First-principles data

## InGa₂AsSb₂ (Cm), (0 1 0) surface, 8.6 Å film
PBEsol results
γ_surf: 0.50 J/m2

## La₂FePdO₆ (R3̄), (112̄0) surface, 8.5 Å film
r²SCAN+rVV10 results
remark: not the ground state; doubtful: it includes the strain energy of another functional's geometry
γ_surf: 1.10 J/m2

## Cs2BaCd2Te4 (C2/m), (010) surface, 4.7 Å film
PBEsol+D3(BJ) results
remark: doubtful: it includes the strain energy of another functional's geometry
γ_surf: 0.48 J/m2

## Y3Ag8 (C2/m), (110) surface, 7.6 Å film
MS0 results
remark: doubtful: it includes the strain energy of another functional's geometry
γ_surf: 0.91 J/m2

## NiCu₃ (P6̄m2), (112̄0) surface, 7.5 Å film
EAM (force field) results
γ_surf: 2.39 J/m2

## Nb3Au (P4/mmm), (110) surface, 7.1 Å film
HISS results
remark: doubtful: it includes the strain energy of another functional's geometry
γ_surf: 2.20 J/m2

## Zr₄GaSnC₂ (P6̄m2), (112̄0) surface, 6.6 Å film
HSE06 results
remark: doubtful: it includes the strain energy of another functional's geometry
γ_surf: 2.10 J/m2

## La₃NiCu₃ (C2/m), (0 0 1) surface, 14.5 Å film
PBEsol results
γ_surf: 1.06 J/m2

## NbNi (P4/mmm), (110) surface, 9.6 Å film
HSE06 results
remark: doubtful: it includes the strain energy of another functional's geometry
γ_surf: 2.36 J/m2

## NbRu₂RhAl₂ (P4mm), (1 1 0) surface, 8.6 Å film
GAM results
remark: doubtful: it includes the strain energy of another functional's geometry
γ_surf: 2.48 J/m2

## SrCa₂Zn₂Ga₂ (R3̄m), (112̄0) surface, 9.0 Å film
r2SCAN results
γ_surf: 0.90 J/m2

## Ir2PtGe4 (C2/m), (001) surface, 5.6 Å film
PET-OMat-S (machine-learned potential) results
γ_surf: 0.96 J/m2

## HgZn2Te3 (P3m1), (11-20) surface, 8.8 Å film
PET-OMat-S (machine-learned potential) results
γ_surf: 0.15 J/m2

## Hf5ZrCo4 (P4/mmm), (110) surface, 4.4 Å film
r2SCAN results
γ_surf: 1.93 J/m2

## In2Ge (Fm-3m), (110) surface, 11.9 Å film
PET-OMAD-S (machine-learned potential) results
γ_surf: 0.39 J/m2

## CaNi₄Sb₂ (P4₂/mnm), (1 0 0) surface, 11.3 Å film
rMS-RPBEl results
remark: doubtful: it includes the strain energy of another functional's geometry
γ_surf: 0.77 J/m2